Simulation summary

| Crystal | Symmetry | Case | Method | Result |
|---|---|---|---|---|
| trigonal Al$_3$CuNi | P3m1, no. 156 | - | revPBE | density of states within about 0.4 eV of the Fermi level 0.206 states/eV per atom |
| triclinic Zr$_2$HfSe$_6$ | P$\bar{1}$, no. 2 | $\mathrm{Bi_{Hf}}$, 1 in 4 | PBE+D3(BJ) | lattice constant a 3.773 Å; lattice constant b 5.995 Å; lattice constant c 9.940 Å; mean distance from the doped site to its 6 nearest neighbours 2.883 Å; change in volume per atom 0.860 % |